Computed values

crystal, symmetry, system, functional, remark, effective activation energy for Ti interstitial-mediated diffusion in the basal plane at 300 °C (formation + migration) [eV]
Al3Ti, "I4/mmm, #139", "D0_22 structure, 0.2 at.% excess Ti", RPBE + dilute-defect thermodynamics, the same calculation in r2SCAN missed its lab check on diffusion in compounds, 4.05